formula, space group, case, method, surface energy [J/m2]
Sc5Si3, P63/mcm, (10-10) surface, r2SCAN meta-GGA, 1.6